Calculated properties

Crystal & Case & Theory & Δz of SiHF$_2$ at 14.8 fs [Å] & Δz of SiHF$_2$ at 31.3 fs [Å] & Δz of SiHF$_2$ at 50.8 fs [Å] & Δz of SiHF$_2$ at 77.8 fs [Å] & Δz of SiHF$_2$ at 115.3 fs [Å] \\
\hline
H-passivated Si(111) (initially one H per top-layer Si) with HF added at a coverage of 1.7 nm⁻² & recoil ejection of SiHF2 from the surface, kick along the outward normal to the group SiHF2 as a whole, which has 1 Si-Si bond to the surface and whose Si lies 0.65 Å below the highest atom, 1.15 nm² cell at 0 K, one trajectory after a recoil of 4.473 eV & r2SCAN molecular dynamics & 0.510 & 1.02 & 1.51 & 2.02 & 2.5 \\